Computed values

near-interface Si dangling bond (back bonds: 2 Si, 1 O) in HfO₂ on Si(001), 0.4 Å into the Si from interface 1, the upper (001) face of Si against HfO2, total charge 0, reaction: Si• + HCl → Si-Cl + H by hybrid DFT (HSE06) (remark: one path at one site in one model; the released atom ends up bonded, not free; an end point may not be fully relaxed; more than one step, with one saddle converged; r2SCAN's zero-point terms may not suit the hybrids; not checked against measurements) -> transition-state energy, ETS, with the bare neutral dangling bond and HCl in the gas phase as the energy zero 1.22 eV
post-reaction complex of the ligand exchange InF₃ + SiCl₄ → InClF₂ + SiCl₃F in the gas phase, in the singlet electronic state by ωB97M-V//ωB97X-D3(BJ) (remark: not checked against measurements) -> ΔH(298 K) relative to separated reactants -150.6 kJ/mol
rhombohedral bismuth telluride, Si atom occupying a Te lattice site, Wyckoff position 6c, coordinated by 3 Bi and 2 Te at 3.36 Å on average by r²SCAN+rVV10 with HSE06 band edges (remark: a further charge may be stable; a charge may not be stable; this method missed its lab check) -> most positive stable charge 4 e
a-HfO₂-coated a-InGaZn₄O₇, Ga atom (bonded to 4 O at 1.83 to 1.94 Å; 2.8 Å from the defect's centre; 4.4 Å into the amorphous InGaZn4O7 from the interface) at an O vacancy (charge +2; 2.7 Å into the amorphous InGaZn4O7 from the interface) in a stack by PBEsol ΔSCF on HSE06 geometries (remark: atoms' shifts narrowly missed their lab check; one small model of the interface; includes a wider rearrangement of the stack) -> Ga 2p BE shift vs. the same atom without the defect 0.23 eV, contribution of initial-state effects to the gallium 2p XPS shift compared with the same atom without the defect 0.28 eV, final-state (screening) contribution to the Ga 2p binding energy shift relative to the same atom in the defect-free structure -0.05 eV